{"formula": "rhombohedral ordered CdS0.4Se0.2Te0.4", "sg": "R-3m", "xc": "PET-MAD-S 1.6 (machine-learned potential)", "lowest zone-center optical phonon frequency (negative if imaginary) [1/cm]": 36.41}